{"formula": "bare amorphous HfO2", "case": "reaction Hf* + ZrCl4(g) → [1 Zr in Hf's place]* + HfCl4(g) at a top Hf atom (originally bonded to 5 O), 1.19 nm² cell", "xc": "rev-vdW-DF2//r2SCAN+rVV10", "remark": "not checked against measurements; one patch of a glass that a learned potential made", "calculated reaction energy of the conversion reaction [eV]": -0.02}